DFT results

v2-sregTM predicts that Re substituting for Pt in Pt3In2 (space group P63/mmc) (1 in 24) has a density of states within about 0.4 eV of the Fermi level of 0.318 states/eV per atom.
DFT (LDA) gives Ru-site Pt in LaYRu4 (space group F-43m, cubic) (1 in 16) a density of states within about 0.4 eV of the Fermi level of 1.272 states/eV per atom.